Simulation summary

Q: What does DFT (r2SCAN) give for Zr9Be8Si4Te3 (space group P-62m)?
A: The G is 101 GPa and the E-modulus is 238 GPa.